The (112̄0) facet of Al₂MnMo₃C₂ [P3m1, no. 156] (thickness t = 7.4 Å) was studied in HSE06 (remark: doubtful: it includes the strain energy of another functional's geometry), where its E_surf equals 2.39 J m⁻². A neutral F vacancy in RbAuF6 [R-3] (24-atom cell, from the pure elements) was studied in LDA, where its E_f equals 2.21 eV. Within r2SCAN, the (112̄0) facet of ordered AlP₀.₅Sb₀.₅ [R3m, no. 160] (thickness t = 10.3 Å) is found to have an E_surf of 0.63 J m⁻². A neutral La vacancy (VLa) in Pd₆ScLa [P4/mmm, no. 123] (supercell of 32 atoms) was studied in PBEsol, where its DOS within ~0.4 eV of EF equals 0.695 states/eV per atom.